monoclinic La₃Au₈In₃ (#12) | r2SCAN | density of states within about 0.4 eV of the Fermi level 0.499 states/eV per atom
cubic Nb₆MoRu (#200) | PBEsol | density of states within about 0.4 eV of the Fermi level 0.981 states/eV per atom
WMoO4 (C2/m), In substituting for Mo, 1 in 6 | r2SCAN-L | density of states within about 0.4 eV of the Fermi level 0.352 states/eV per atom
monoclinic Rh₂PtAl₄ (#12) | PBEsol | density of states within about 0.4 eV of the Fermi level 0.286 states/eV per atom
orthorhombic Ti₄C₃O (#65), neutral C vacancy (VC) (site 2 of 2), 32-atom cell | PBEsol | density of states within about 0.4 eV of the Fermi level 0.330 states/eV per atom
SnGe2Si4 (P1), Ga substituting for Ge (site 3 of 4), 1 in 8 | r2SCAN | density of states within about 0.4 eV of the Fermi level 0.078 states/eV per atom
rhombohedral Ag₂RhCl₆ (#148) | r2SCAN | density of states within about 0.4 eV of the Fermi level 0.890 states/eV per atom
D022 TaPd3 (I4/mmm), Ca substituting for Pd (site 2 of 2), 1 in 27 | r2SCAN | density of states within about 0.4 eV of the Fermi level 0.439 states/eV per atom
monoclinic MoPdSe₄ (#14) | r2SCAN (remark: doubtful: a missing or small moment may come from starting with too little spin, or none) | density of states within about 0.4 eV of the Fermi level 0.569 states/eV per atom
monoclinic ZrCo₃Si₂ (#12) | HISS | density of states within about 0.4 eV of the Fermi level 0.333 states/eV per atom
MnFe4Co (P3m1) | PBEsol | density of states within about 0.4 eV of the Fermi level 1.351 states/eV per atom
Be3Nb (R-3m) | r2SCAN | density of states within about 0.4 eV of the Fermi level 0.284 states/eV per atom
rhombohedral ZrTaC₂ (#166), substitutional Hf impurity at the Zr site (HfZr), 1 in 8 | BEEF-vdW | density of states within about 0.4 eV of the Fermi level 0.266 states/eV per atom
monoclinic In₃AsSb₂ (#8), substitutional Te impurity at the Sb site (TeSb) (next to 5 In and 1 Sb), 1 in 8 | r2SCAN | density of states within about 0.4 eV of the Fermi level 0.324 states/eV per atom
tetragonal Ti₂CrCoPt₂Al₂ (#115) | r2SCAN (remark: doubtful) | density of states within about 0.4 eV of the Fermi level 0.380 states/eV per atom | spin polarisation near the Fermi level 85.77 % | largest spin moment on one atom 1.594 μB
BaAg7Zn5 (Cm), Au substituting for Ag (next to 6 Ag, 2 Ba and 4 Zn), 1 in 14 | PBEsol | density of states within about 0.4 eV of the Fermi level 0.370 states/eV per atom